Crystal  Space group  Case  experimental value  Theory  Remark  E_f [eV/atom]
4H-SiC  -  initial space group P63mc, form 1  formation enthalpy = -0.345 eV/atom (4H)  GGA-PBEsol  -  -0.27
NiCuAl₅  #160  -  -  r²SCAN  doubtful: it includes the strain energy of another functional's geometry  -0.16
Co2Ni2GeSi3  Pm  -  -  GGA-PBEsol  -  -0.54
Li₂AgTl  #225  -  -  r²SCAN  -  -0.22
BaSrZrTiO₆  #47  -  -  LDA  -  -3.60
YNbO₄  #13  P2/c symmetry prior to optimization  -  LAK  doubtful: it includes the strain energy of another functional's geometry  -3.46
ZrNbMo2N4  P2/m  -  -  r²SCAN  -  -0.88
GeGa2Se4  R-3m  -  -  rev-vdW-DF2  -  -0.38
TiPS₃  #12  -  -  rev-vdW-DF2  -  -0.83
Fe2PtPdNi4  Pmmm  -  -  PET-OMat-S (machine-learned potential)  -  -0.12
Ni3Cu3Al2  Pmm2  -  -  r2SCAN+rVV10  doubtful: it includes the strain energy of another functional's geometry  -0.31
Hf3CN2  Cmcm  -  -  PET-OMat-S (machine-learned potential)  -  -1.59
ScInGa₂O₆  #146  -  -  SevenNet-l3i5 (machine-learned potential)  -  -2.15
Sb8Se3Te  P3m1  -  -  PET-OMAD-S (machine-learned potential)  doubtful: it includes the strain energy of another functional's geometry  -0.10
Au₂S₃  #43  -  -  WC  doubtful: it includes the strain energy of another functional's geometry  0.04
NdCoAuSi₃  #187  -  -  GGA-PBE  not the ground state  -0.35
In₂Ga₂AsSb₃  #160  -  -  LAK  doubtful: it includes the strain energy of another functional's geometry  -0.32
LiIr₂Tl  #194  -  -  SevenNet-l3i5 (machine-learned potential)  -  0.19
HfMoN₂  #187  -  -  PET-OMat-S (machine-learned potential)  -  -0.89
Ba₃HfTi₂O₉  #25  -  -  r²SCAN  -  -3.55
TiMoGe₄  #13  -  -  GGA-PBEsol  -  -0.35
Li₃Co₂TaO₆  #12  -  -  GGA-PBEsol  -  -1.86
TaZrN  #129  -  -  GGA-PBEsol  -  -0.88
MnCoSSe  #187  -  -  MACE-MPA-0 (machine-learned potential)  -  -0.29
Ru4GeSi3  P21  -  -  r²SCAN  -  -0.55
K₄SbNbO₆  #143  -  -  LDA  doubtful: it includes the strain energy of another functional's geometry  -2.07
Mg₃SeTe₂  #44  -  -  SevenNet-0 (machine-learned potential)  -  -1.01
MnFe₂Co₃  #123  -  -  PET-OMat-S (machine-learned potential)  -  0.04
CsAlH4  I-4m2  -  CsAlH4 (phase not stated): formation enthalpy = -165 kJ/mol (298 K)  LDA  doubtful: it includes the strain energy of another functional's geometry  -0.25
TaNb₃Si₃Ge  #6  -  -  rSCAN  doubtful: it includes the strain energy of another functional's geometry  -0.34
TaMo  R-3m  -  -  LAK  doubtful: it includes the strain energy of another functional's geometry  0.29
Ta2S5  Pmmn  -  -  GGA-PBEsol  -  -0.67